{"formula": "baddeleyite-type hafnium(IV) oxide", "case": "Se substituting for O (Se_O), charge -1, spin 1/2, on the O site with 3 Hf at a mean 2.08 Å, about C1 symmetry, nucleus: O with 3 Hf at 2.03 to 2.18 Å, 2.18 Å from the atom with the most spin", "xc": "hybrid DFT (HSE06)", "principal component of A(¹⁷O) with the smallest absolute value [MHz]": -0.04, "oxygen-17 hyperfine interaction tensor eigenvalue with the middle absolute value [MHz]": -1.02, "¹⁷O A-tensor eigenvalue of largest magnitude [MHz]": -7.60, "A_iso^core(¹⁷O) [MHz]": 0.62}